DFT results

r²SCAN gives cleavage through a sheet of interstitial N in the (111) plane of Rh in Fm-3m (4.0 N per nm² or 1 per 4 primitive cells of the plane, neutral cell, cut between atomic planes 2.19 Å apart) (remark: not checked against measurements) a change in relaxed ideal work of fracture per N atom (energy at the new surface minus that in the bulk, negative if embrittling) of -2.17 eV, a relaxed (W_sep − W_sep,pure)/W_sep,pure of -30.6 % and an ideal work of separation to form two relaxed surfaces of 3.15 J m⁻².